At the r2SCAN+rVV10 level, an isolated Ag adatom on Ag(110) shows a shortest distance to an Ag atom at the transition state of the lowest-barrier hop of 2.64 Å, an adatom height at the transition state of the easiest hop, relative to the clean surface's outermost atom of 1.22 Å, a Bader charge at the transition state of the lowest-barrier hop of -0.01 e and an absolute Hirshfeld spin moment of the adatom at the saddle point of the easiest hop of 0.00 μB.